DFT results

Crystal & Case & Method & Remark & ⁷¹Ga quadrupolar coupling constant C_Q [MHz] \\
\hline
amorphous Ga$_{2}$O$_{3}$ (a-Ga$_{2}$O$_{3}$) & Ga atom (bonded to 4 O; 2.66 Å from the defect) at an O vacancy holding one H (charge -1; as H on metal; the missing O was bonded to 3 Ga; nearest metals Ga at 2.0 Å, Ga at 2.0 Å, Ga at 2.6 Å, Ga at 2.7 Å and Ga at 3.0 Å) & LAK on r²SCAN geometries & such values missed their lab check; a learned potential made the glass; metals trap two of the electrons & 9.3 \\